Computed values

Q: What does HSE06+D3(BJ) give for Sc$_{W}$ in WMo$_{3}$Se$_{8}$ in No. 187 (site fraction 1/4)?
A: The theoretical energy gap between occupied and unoccupied states is 0.000 eV, the net magnetic moment of the simulation cell (spin only) is 0.999 Bohr magnetons and the largest local spin magnetic moment μ$_{spin}$ is 0.232 Bohr magnetons.